TiSiO4 [F-43m], neutral Si on the Ti site (SiTi), 24-atom cell, from the pure elements | DFT (r2SCAN) | formation energy E_f: 1.2 eV